Calculated properties

B2 GaRu by OFR2 -> spin moment of Ru 0.00 μB
rutile RuO2 by rVV10 -> spin moment of Ru 0.00 μB